DFT results

We ran HSE06 on (PHF2)(PF3) (No. 1) and found that its computed least direct gap is 5.29 eV.
We ran r²SCAN+U on LiCoNbO4 (Cmc21) and found that its computed least direct gap is 2.66 eV.
When Hg4CdO4 (No. 12) is calculated with HSE06, the computed least direct gap is 2.10 eV.
We ran r²SCAN on Ba7Ir6O19 (C2/m) and found that its computed least direct gap is 0.28 eV.
We ran HSE06 on YZnScO4 (No. 160) and found that its computed least direct gap is 4.59 eV and its density is 4.75 g/cm³.
We ran HSE06 on Al(HF2)F2 (C2/m) and found that its computed least direct gap is 10.91 eV.
We ran HSE06 on RbTlCl4 (No. 88) and found that its computed least direct gap is 3.80 eV.
When ZnB2P2S (No. 9) is calculated with r²SCANh, the computed least direct gap is 2.86 eV and the density is 3.60 g/cm³.
When Cs5(N3)Se2 (No. 140) is calculated with HSE06, the computed least direct gap is 1.92 eV.
When Sr2CaI6 (No. 136) is calculated with HSE06, the computed least direct gap is 4.67 eV.
When Ca2MgSi2O7 (P-421m) is calculated with HSE06, the computed least direct gap is 6.75 eV and the density is 2.95 g/cm³. Measurements on Ca2MgSi2O7 (P-421m) find a density of 2.944 g/cm³ (åkermanite, 298 K).
When Ba3Co2FeO8 (No. 11) is calculated with r²SCAN+U, the computed least direct gap is 0.96 eV.
When ordered K0.5Li0.5F (No. 122) is calculated with HSE06, the computed least direct gap is 8.88 eV.
We ran HSE06 on norsethite barium magnesium carbonate (No. 167) and found that its computed least direct gap is 6.26 eV.
When CsNa2BP2 (No. 8) is calculated with HSE06, the computed least direct gap is 2.66 eV.
When LiV5O8 (No. 166) is calculated with r²SCAN, the computed least direct gap is 0.38 eV.
When K4Ni3F12 (No. 141) is calculated with r²SCAN+U, the computed least direct gap is 1.70 eV.
When double perovskite La2MgZrO6 is calculated with HSE06, the computed least direct gap is 5.94 eV.
When Sr2FeInO5 (No. 46) is calculated with r²SCANh, the computed least direct gap is 3.17 eV and the density is 5.38 g/cm³.
We ran r²SCAN on SrCdOsO5 (No. 15) and found that its computed least direct gap is 0.37 eV.
We ran r²SCAN+U on Rb2Co2O5 (C2) and found that its computed least direct gap is 1.70 eV.
We ran HSE06 on caesium platinide (No. 194) and found that its computed least direct gap is 2.55 eV and its density is 6.42 g/cm³.
We ran PBE on NaMnF4 (No. 2) and found that its computed least direct gap is 1.54 eV.
When KAu3S2 (No. 164) is calculated with HSE06, the computed least direct gap is 2.76 eV.